DFT results

Task: estimate the HSE06 result for MgPb4S3Se2 [I4/mmm].
Answer: calculated band gap Eg 1.4 eV

Q: What does rev-vdW-DF2 give for MoF6 [P-31m] (under 0.5 GPa pressure)?
A: The calculated band gap Eg is 4.0 eV.

Task: estimate the HSE06 result for SrMg2Ag4 [I4/mmm] (ε_[110] = +3%, uniaxial).
Answer: calculated band gap Eg 0.0 eV

Q: What does evGW0@r²SCAN give for Ga2Se2Te [I4_1md] (+1.5% (001) biaxial strain, out-of-plane dimension fixed)?
A: The calculated band gap Eg is 3.2 eV.

Task: estimate the HSE06 result for ordered Ba0.5Sr0.5MgSi [P4mm].
Answer: calculated band gap Eg 0.0 eV

Q: What does GW (G0W0 from PBE) give for GeSi7 [P-4m2]?
A: The calculated band gap Eg is 1.0 eV.

Q: What does r2SCAN give for MoZn [I4/mmm] (biaxially strained by +2% in the (100) plane)?
A: The calculated band gap Eg is 0.0 eV.

Q: What does DD-r²SCANH give for wurtzite-stannite Cu2ZnSiS4 (ε_[001] = +1.5%, uniaxial)?
A: The calculated band gap Eg is 2.8 eV.
As measured, unstrained Cu2ZnSiS4 (orthorhombic, wurtzite-derived, Pmn21) has a band gap of 2.94 eV.

Task: estimate the LDA result for ZnZrF6 [P-31c].
Answer: calculated band gap Eg 6.0 eV

Task: estimate the LDA result for GaAlBAs3 [Cm].
Answer: calculated band gap Eg 0.8 eV

Q: What does HSE06 give for Fe4C2AsSe [P-6m2] (remark: doubtful: it relaxed to a cell whose proportions differ from the given one's by over 8%)?
A: The calculated band gap Eg is 0.0 eV.

Task: estimate the LDA result for ferroelectric LiTaO3.
Answer: calculated band gap Eg 3.7 eV
In the lab, it shows a band gap of 4.7 eV.

Task: estimate the PBEsol result for TaCrNi6 [Pmm2].
Answer: calculated band gap Eg 0.0 eV

Q: What does BEEF-vdW give for Co7Pt [P-6m2]?
A: The calculated band gap Eg is 0.0 eV.

Task: estimate the PBEsol result for Sc4CoPt3 [Pmm2].
Answer: calculated band gap Eg 0.0 eV

Q: What does vdW-DF-cx give for NbCoSe2 [P-4m2]?
A: The calculated band gap Eg is 0.0 eV.

Task: estimate the HSE06 result for TaHf7N4 [P3m1] (biaxially strained by +1.6% in the (0001) plane).
Answer: calculated band gap Eg 0.0 eV

Task: estimate the HSE06 result for Hf3SSe2Te3 [P3m1].
Answer: calculated band gap Eg 0.0 eV

Task: estimate the B1WC result for K2Au2ZrTe4 [C2].
Answer: calculated band gap Eg 1.1 eV

Q: What does PBEsol give for Ni3Ga [I4/mmm] (ε_[110] = -0.75%, uniaxial)?
A: The calculated band gap Eg is 0.0 eV.
Experiment gives unstrained Ni3Ga (Cu3Au type, Pm-3m) a band gap of 0 eV (a metal, no gap).

Task: estimate the rev-vdW-DF2 result for TaPt4S7Se3 [P3m1].
Answer: calculated band gap Eg 0.0 eV

Task: estimate the GW (G0W0 from PBE) result for RbBrCl2 [R-3m] (biaxially strained by -1% in the (0001) plane).
Answer: calculated band gap Eg 5.0 eV

Q: What does optB88-vdW give for Y3Pt4As4 [Immm] (in the Y3Ni4As4 lattice)?
A: The calculated band gap Eg is 0.0 eV.

Q: What does N12 give for TlCu2InCl6 [R-3]?
A: The calculated band gap Eg is 1.5 eV.